MnGa$_2$Se$_4$ (I$\bar{4}$), -2.4% (001) biaxial strain
functional: DFT (LDA)
magnetization M: 0.71 μ_B/atom

NbVMo$_2$Se$_8$ (Pmm2)
functional: rVV10
magnetization M: 0.05 μ_B/atom

CaMgVI6 (P312), -1% biaxial strain in the (0001) plane
functional: DFT (LDA)
magnetization M: 0.33 μ_B/atom

TiVSn$_2$O$_8$ (Immm)
functional: DFT (r2SCAN)
magnetization M: 0.08 μ_B/atom

MnNi$_5$ (P$\bar{6}$m2)
functional: DFT (r2SCAN)
magnetization M: 1.19 μ_B/atom

Fe$_2$Co$_3$Pd (P4mm)
functional: DFT-PBEsol
magnetization M: 1.80 μ_B/atom

FeRh$_2$In (R$\bar{3}$m), -1% (0001) biaxial strain
functional: DFT (r2SCAN)
remark: not the ground state
magnetization M: 0.00 μ_B/atom

MgCo2Al3 (P4/mmm), on the lattice of MgRu2Al3
functional: DFT-PBEsol
magnetization M: 0.20 μ_B/atom